Calculations on F at a vacancy trap on the Si sublattice of dipalladium silicide (P-62m, No. 189) (the lowest of the inequivalent Si sites) with r2SCAN meta-GGA (remark: not checked against measurements) yield a log10 of the vacancy concentration per host atom required to trap 50% of the F at 100 °C of -10.2, a log10 of the vacancy concentration per host atom required to trap 50% of the F at 400 °C of -6.0 and a log10 of the vacancy concentration per host atom required to trap 50% of the F at 800 °C of -4.0. Calculations on F at a vacancy trap on the Si sublattice of titanium monosilicide (Pnma, No. 62) with PBEsol on rescaled r2SCAN geometries (remark: not checked against measurements) yield a log10 of the vacancy concentration per host atom required to trap 50% of the F at 100 °C of -47.0, a log10 of the vacancy concentration per host atom required to trap 50% of the F at 400 °C of -26.4 and a log10 of the vacancy concentration per host atom required to trap 50% of the F at 800 °C of -16.8. With r2SCAN meta-GGA, we obtain for F at a vacancy trap on the Sc sublattice of scandium trialuminide (Pm-3m, No. 221) (remark: not checked against measurements) a log10 of the vacancy concentration per host atom required to trap 50% of the F at 100 °C of -13.1, a log10 of the vacancy concentration per host atom required to trap 50% of the F at 400 °C of -7.5 and a log10 of the vacancy concentration per host atom required to trap 50% of the F at 800 °C of -4.8. Calculations on F at a vacancy trap on the Ni sublattice of trinickel aluminide (Pm-3m, No. 221) with r2SCAN meta-GGA (remark: not checked against measurements; run without spin, though r2SCAN would give the crystal moments) yield a log10 of the vacancy concentration per host atom required to trap 50% of the F at 100 °C of -34.4, a log10 of the vacancy concentration per host atom required to trap 50% of the F at 400 °C of -19.7 and a log10 of the vacancy concentration per host atom required to trap 50% of the F at 800 °C of -12.9. Calculations on F trapped at a vacancy of Al in CoAl (Pm-3m) with r2SCAN meta-GGA (remark: not checked against measurements; run without spin, though r2SCAN would give the crystal moments; run without spin, though it lies lower with spin) yield a log10 of the vacancy concentration per host atom required to trap 50% of the F at 100 °C of -36.5, a log10 of the vacancy concentration per host atom required to trap 50% of the F at 400 °C of -20.9 and a log10 of the vacancy concentration per host atom required to trap 50% of the F at 800 °C of -13.7. With r2SCAN meta-GGA, we obtain for the bound vacancy–fluorine pair in elemental rhodium (Fm-3m, No. 225) (remark: not checked against measurements) a log10 of the vacancy concentration per host atom required to trap 50% of the F at 100 °C of -46.5, a log10 of the vacancy concentration per host atom required to trap 50% of the F at 400 °C of -26.7 and a log10 of the vacancy concentration per host atom required to trap 50% of the F at 800 °C of -17.6. With r2SCAN+rVV10 on rescaled r2SCAN geometries, we obtain for F at a vacancy trap on the Ru sublattice of Ru2Al3 (I4/mmm, No. 139) (remark: not checked against measurements) a log10 of the vacancy concentration per host atom required to trap 50% of the F at 100 °C of -43.0, a log10 of the vacancy concentration per host atom required to trap 50% of the F at 400 °C of -23.9 and a log10 of the vacancy concentration per host atom required to trap 50% of the F at 800 °C of -15.0. With RPBE, we obtain for the bound vacancy–fluorine pair in cobalt metal (Fm-3m, No. 225) (ferromagnetic) (remark: not checked against measurements) a log10 of the vacancy concentration per host atom required to trap 50% of the F at 100 °C of -32.9, a log10 of the vacancy concentration per host atom required to trap 50% of the F at 400 °C of -18.9 and a log10 of the vacancy concentration per host atom required to trap 50% of the F at 800 °C of -12.4. With RPBE on rescaled r2SCAN geometries, we obtain for F trapped at a vacancy of Mo in Mo3Al (Pm-3n) (remark: not checked against measurements) a log10 of the vacancy concentration per host atom required to trap 50% of the F at 100 °C of -42.8, a log10 of the vacancy concentration per host atom required to trap 50% of the F at 400 °C of -24.1 and a log10 of the vacancy concentration per host atom required to trap 50% of the F at 800 °C of -15.4. With PBEsol on rescaled r2SCAN geometries, we obtain for the bound vacancy–fluorine pair in aluminium (Fm-3m, No. 225) (remark: not checked against measurements) a log10 of the vacancy concentration per host atom required to trap 50% of the F at 100 °C of -13.2, a log10 of the vacancy concentration per host atom required to trap 50% of the F at 400 °C of -7.5 and a log10 of the vacancy concentration per host atom required to trap 50% of the F at 800 °C of -4.8.